Calculated properties

calcium at the [1-10] tilt Σ3 (112) symmetric coincidence-site-lattice grain boundary in BCC Mo, on the Mo site under the strongest compression, 1 solute/0.73 nm² by DFT-r2SCAN (remark: this method missed its lab check) -> E_seg vs. substitutional solute in bulk Mo (E_seg < 0: segregation favored) 0.13 eV